Task: estimate the r2SCAN+rVV10 result for a free-standing 2D crystal of CaTlSCl (bilayer, 0° twist, Tl atop S).
Answer: bilayer binding energy 0.177 J m-2

Task: estimate the WC result for Cs2NiRhS4 (P2/m) (1 + 1 superlattice).
Answer: density of electronic states g(E) within roughly 0.4 eV on either side of the Fermi level 0.361 states/eV per atom, degree of spin polarisation around E_F 38.77 % and maximum atom-resolved spin moment 0.615 μB

Task: estimate the GGA-PBEsol result for TiNbPt2Si2 (Pmc21) ((1+1) SL).
Answer: mean atomic volume 14.7 Å³ per atom

Q: What does MS-B86bl give for Ti4MoCo3 (P4/mmm)?
A: The density of electronic states g(E) within roughly 0.4 eV on either side of the Fermi level is 0.947 states/eV per atom.

Q: What does WC give for tetragonal dimolybdenum boride (I4/mcm)?
A: The density of electronic states g(E) within roughly 0.4 eV on either side of the Fermi level is 0.661 states/eV per atom.

Task: estimate the r²SCAN result for TaIr5 (Cmmm).
Answer: density of electronic states g(E) within roughly 0.4 eV on either side of the Fermi level 0.617 states/eV per atom

Q: What does MACE-MPA-0+D3(BJ) (machine-learned potential) give for Cs2Tl2NiPdSe4 (Pmn21) ((2+2) SL)?
A: The formation energy from the elements is -0.59 eV atom⁻¹.

Task: estimate the PBEsol+DMFT result for B2 cobalt aluminide (Pm-3m).
Answer: highest long-lived on-site d-electron moment in the paramagnetic (PM) phase 0.133 μB, max. instantaneous d moment 1.314 μB and quasiparticle mass enhancement 1.385